Computed values

compound; case; functional; remark; result
OH-terminated amorphous SiO₂ (4.1 OH nm⁻²); reaction Co(CO)3(NO) → Co(CO)2(NO)* + CO, 10 Pa gas pressure, 1.45 nm² cell; transition-state theory on rev-vdW-DF2//r2SCAN+rVV10; "this method missed its lab check on sticking probabilities; one patch of a glass that a learned potential made; the slab has a lower form"; "k_B T² d ln k/dT for the reaction from the adsorbed state at 250 °C 1.47 eV; log10 of the rate constant from the adsorbed state in s⁻¹ at 250 °C 0.2; lg(k_rev/s⁻¹), T = 250 °C 10.5; log10 of the reactive sticking probability at 250 °C -12.9"
bare W(110); "reaction HfCl4 → HfCl3* + Cl* at a full inhibitor layer of (dimethylamino)dimethyl(3,3,3-trifluoropropyl)silane (bound by SiMe2(C2H4CF3)(NMe2) → SiC6H13NF3* + CH3*; 1.3 per nm²), 1.48 nm² cell, gas at 10 Pa"; transition-state theory on r2SCAN+rVV10; "not checked against measurements; the inhibitors move aside, over an unknown barrier; with estimated vibrations"; "k_B T² d ln k/dT for the reaction from the adsorbed state at 250 °C 0.12 eV; log10 of the forward prefactor in s⁻¹ at 250 °C, with the adsorbed state as the initial state 13.1; log10 of the rate constant from the adsorbed state in s⁻¹ at 250 °C 12.0; lg(k_rev/s⁻¹), T = 250 °C 11.5; log₁₀ of the forward reaction rate per surface site (s⁻¹) at 250 °C, back reaction ignored 4.1"
monoclinic HfO₂(-111) chlorinated to 2.3 Cl/nm² at terminal sites and 6.9 Cl/nm² at bridging sites; reaction Cl* + Hf(NMe2)4 → NMe2* + HfCl(NMe2)3 (Hf(NMe2)4 = tetrakis(dimethylamido)hafnium), 10 Pa gas pressure, 1.31 nm² cell; transition-state theory on HSE06-D3(BJ)//r2SCAN+rVV10; "r2SCAN+rVV10 missed its lab check on sticking probabilities; a lower path may exist; includes the strain of a crowded layer"; "k_B T² d ln k/dT for the reaction from the adsorbed state at 250 °C 1.61 eV; log10 of the rate constant from the adsorbed state in s⁻¹ at 250 °C -5.8; lg(k_rev/s⁻¹), T = 250 °C -4.4; log10 of the reactive sticking probability at 250 °C -17.3"
bare Cu(111) surface; "reaction Si(OH)(OtBu)3 → C12H27O4Si* + H* (by O-H scission; Si(OH)(OtBu)3 = tris(tert-butoxy)(hydroxy)silane) at a full inhibitor layer of butanethiol (bound by BuSH → C4H9S* + ½ H2; 6.1 per nm²), 10 Pa gas pressure, 1.48 nm² cell"; transition-state theory on optB88-vdW//r2SCAN+rVV10; "not checked against measurements; a structure isn't fully relaxed; a surface atom is drawn up, over an unknown barrier; an inhibitor lifts off the surface, over an unknown barrier; from a constrained structure, not a true saddle; includes a rearrangement of the surface; with estimated vibrations"; "k_B T² d ln k/dT for the reaction from the adsorbed state at 250 °C 3.79 eV; log10 of the rate constant from the adsorbed state in s⁻¹ at 250 °C -22.4; log10 of the reactive sticking probability at 250 °C -35.3"
(0001) surface of ruthenium with all fcc hollow sites occupied by hydrogen atoms; "reaction Ru(tmm)(CO)3 → C7H5O3Ru* + H* (by C-H scission; Ru(tmm)(CO)3 = tricarbonyl(trimethylenemethane)ruthenium), 10 Pa gas pressure, 1.01 nm² cell"; transition-state theory on r2SCAN+rVV10; "this method missed its lab check on sticking probabilities; another reaction may be faster; with estimated vibrations"; "k_B T² d ln k/dT for the reaction from the adsorbed state at 250 °C 1.94 eV; log10 of the forward prefactor in s⁻¹ at 250 °C, with the adsorbed state as the initial state 12.0; log10 of the rate constant from the adsorbed state in s⁻¹ at 250 °C -6.7; lg(k_rev/s⁻¹), T = 250 °C 10.1; log10 of the reactive sticking probability at 250 °C -19.4"
clean TiN(100); "reaction TiI4 → TiI3* + I* at a full inhibitor layer of aniline (bound by aniline → C6H6N* + ½ H2; 4.5 per nm²), less one molecule per cell,, 10 Pa gas pressure, 1.78 nm² cell"; transition-state theory on rev-vdW-DF2//r2SCAN+rVV10; "not checked against measurements; from a constrained structure, not a true saddle; its electronic state is in doubt; the top may be a constrained point on the way into the layer; with estimated vibrations"; "k_B T² d ln k/dT for the reaction from the adsorbed state at 400 °C 0.75 eV; log10 of the rate constant from the adsorbed state in s⁻¹ at 400 °C 6.6; log₁₀ of the forward reaction rate per surface site (s⁻¹) at 400 °C, back reaction ignored -3.5"
Si(100)-(2×1), with one NH2 and one H on each dimer, and every NH2 on the same side of the row; "reaction [C4H9S]* + MoO2Cl2 → Cl* + [C4H9S]MoO2Cl at a full inhibitor layer of butanethiol (bound by BuSH + NH2* → C4H9S* + NH3; 3.4 per nm²), 1.18 nm² cell, gas at 10 Pa"; transition-state theory on rev-vdW-DF2//r2SCAN+rVV10; "not checked against measurements; an unconfirmed saddle; with estimated vibrations"; "k_B T² d ln k/dT for the reaction from the adsorbed state at 400 °C 1.16 eV; log10 of the rate constant from the adsorbed state in s⁻¹ at 400 °C 1.7; lg(k_rev/s⁻¹), T = 400 °C 3.0; log10 of the reactive sticking probability at 400 °C -13.3"
OH-terminated amorphous Al₂O₃ (7.2 OH nm⁻²); "reaction C4H11O3Si* + H2 → Si(nBu)(OH)3 + H* at a full inhibitor layer of butyltrihydroxysilane (bound by Si(nBu)(OH)3 + OH* → SiC4H11O3* + H2O; 3.6 per nm²), 10 Pa gas pressure, 1.11 nm² cell"; transition-state theory on rev-vdW-DF2//r2SCAN+rVV10; "r2SCAN+rVV10 missed its lab check on layers' densities and losses; one patch of a glass that a learned potential made; the slab has a lower form"; "k_B T² d ln k/dT for the reaction from the adsorbed state at 250 °C 2.16 eV; log10 of the rate constant from the adsorbed state in s⁻¹ at 250 °C -11.9; lg(k_rev/s⁻¹), T = 250 °C 7.8; Arrhenius activation energy for desorption of the gaseous product at 250 °C 1.03 eV; log10 of the desorption rate constant of the gaseous product in s⁻¹ at 250 °C 10.5; log10 of the reactive sticking probability at 250 °C -24.8"